First-principles data

According to HSE06 on r2SCAN geometries, a Zn atom (bonded to 4 O at 1.93 to 2.09 Å) in amorphous Ga-Zn oxide (Ga:Zn = 1:2) (defect-free, quenched sample 6) (remark: such values missed their lab check; a learned potential made the glass; the sign means little, as η is near 1) has an electric quadrupole interaction constant C_Q(⁶⁷Zn) of 16.2 MHz.